Computed values

- P vacancy near the Al2O3/InP(001) (In-terminated) interface, 7.9 Å into the InP from interface 2, the lower cation-terminated (001) face of InP against Al2O3, at a site bonded to 4 In: DFT-r2SCAN (remark: one site in one model; a metastable level in HSE06; the same calculation in HSE06 missed its lab check) transition level above valence band of InP (+3/+2) 0.18 eV, transition level above valence band of InP (+1/0) 0.82 eV, transition level above valence band of InP (0/-1) 0.64 eV